DFT results

compound; symmetry; system; functional; result; expt.
CoVAs; Pnma, no. 62; spin-restricted; PBE; "mass density 8.00 g/cm^3; atomisation energy per atom 4.86 eV atom⁻¹; Fermi-level density of states 1.18 per eV per atom"; -
Be₃Na₄Si₃As₂; Pmm2, no. 25; -; r2SCAN+rVV10; "mass density 2.53 g/cm^3; energy relative to competing phases 58 meV atom⁻¹; atomisation energy per atom 3.32 eV atom⁻¹"; -
In₂BaO₂S₂; P3̄m1, no. 164; -; r²SCAN; "mass density 4.27 g/cm^3; atomisation energy per atom 4.24 eV atom⁻¹"; -
zircon-type TaBO₄; -; -; r²SCAN; "mass density 8.00 g/cm^3; energy relative to competing phases -68 meV atom⁻¹; atomisation energy per atom 7.18 eV atom⁻¹"; density 7.86 g/cm³ (behierite)
WTlF₆; R3̄, no. 148; -; r2SCAN+rVV10; "mass density 6.84 g/cm^3; energy relative to competing phases 1 meV atom⁻¹; atomisation energy per atom 4.66 eV atom⁻¹"; -
Co₂TeO₃Cl₂; P2₁/m, no. 11; -; r2SCAN+U+rVV10; mass density 4.59 g/cm^3; -
Cr₂O₃F; Amm2, no. 38; -; r2SCAN+U+rVV10; "mass density 4.78 g/cm^3; Fermi-level density of states 0.167 per eV per atom"; -
SrPrCrO4; I4mm; -; r2SCAN+U; "mass density 6.22 g/cm^3; energy relative to competing phases -21 meV atom⁻¹"; -
ZrCaF₆; Cmme, no. 67; -; r²SCAN; "mass density 3.98 g/cm^3; atomisation energy per atom 5.76 eV atom⁻¹"; -
Rb2Sr(O2)2; I-42d; -; r²SCAN; "mass density 4.03 g/cm^3; energy relative to competing phases 1 meV atom⁻¹; atomisation energy per atom 3.66 eV atom⁻¹"; -
MgCrN2; P63/mmc; no spin; r²SCAN; "mass density 5.07 g/cm^3; atomisation energy per atom 4.50 eV atom⁻¹"; -
NbTeBr₃; P2/c, no. 13; -; r2SCAN+rVV10; "mass density 5.13 g/cm^3; energy relative to competing phases -6 meV atom⁻¹; atomisation energy per atom 3.65 eV atom⁻¹"; -
Ni₂EuP₂; I4/mmm, no. 139; -; PBE; "mass density 7.44 g/cm^3; energy relative to competing phases -41 meV atom⁻¹; atomisation energy per atom 4.62 eV atom⁻¹; Fermi-level density of states 0.69 per eV per atom"; density 7.49 g/cm³ (ThCr2Si2 type, X-ray density, X-ray diffraction)
MoThB₄; Cmmm, no. 65; -; PBEsol; "mass density 9.24 g/cm^3; Fermi-level density of states 0.47 per eV per atom"; density 9.05 g/cm³ (X-ray density, X-ray diffraction)
Ir₂P; Fm3̄m, no. 225; -; r²SCAN; "mass density 16.16 g/cm^3; energy relative to competing phases -61 meV atom⁻¹; atomisation energy per atom 6.35 eV atom⁻¹; Fermi-level density of states 0.25 per eV per atom"; density 16.163 g/cm³ (x-ray)
U₃Si; I4/mcm, no. 140; -; PBE; "mass density 16.02 g/cm^3; energy relative to competing phases -117 meV atom⁻¹; atomisation energy per atom 6.10 eV atom⁻¹; Fermi-level density of states 2.17 per eV per atom"; density 15.6 g/cm³
Fe₂MgAs₂; P4̄m2, no. 115; -; r²SCAN; "mass density 4.77 g/cm^3; energy relative to competing phases 97 meV atom⁻¹; atomisation energy per atom 3.58 eV atom⁻¹"; -
KSi₂O₃N; P2₁, no. 4; -; r²SCAN; "mass density 2.54 g/cm^3; energy relative to competing phases -6 meV atom⁻¹; atomisation energy per atom 5.77 eV atom⁻¹"; -
CoZr₂S; P2₁/m, no. 11; spin-restricted; r²SCAN; "mass density 7.00 g/cm^3; atomisation energy per atom 5.72 eV atom⁻¹; Fermi-level density of states 0.495 per eV per atom"; -
Th₂O₂NH; P4̄m2, no. 115; -; r²SCAN; "mass density 9.53 g/cm^3; energy relative to competing phases -62 meV atom⁻¹; atomisation energy per atom 6.92 eV atom⁻¹"; -
Ta₂Pb₅O₈I₄; P1, no. 1; -; r2SCAN+rVV10; "mass density 7.88 g/cm^3; atomisation energy per atom 5.01 eV atom⁻¹"; -
Cs2AgIrCl6; Fm-3m; -; r2SCAN+rVV10; "mass density 4.99 g/cm^3; energy relative to competing phases -16 meV atom⁻¹; atomisation energy per atom 3.46 eV atom⁻¹"; -
GdAsO₄; Cmcm, no. 63; -; r2SCAN+rVV10; "mass density 6.14 g/cm^3; energy relative to competing phases 59 meV atom⁻¹; atomisation energy per atom 5.70 eV atom⁻¹"; -
TaAgS₃; C2/m, no. 12; -; r²SCAN; "mass density 6.43 g/cm^3; energy relative to competing phases 62 meV atom⁻¹; atomisation energy per atom 4.67 eV atom⁻¹"; TaAgS3 (phase not stated): density 6.82 g/cm³ (orthorhombic, layered)